r²SCAN predicts that In2Se [P-3m1] (remark: doubtful) has an average electron speed at the Fermi level of 7.693 10⁵ m/s.

HISS+SOC predicts that Cu3Au-type Ir3Ti (at 2 GPa) has a B_0 of 358 GPa.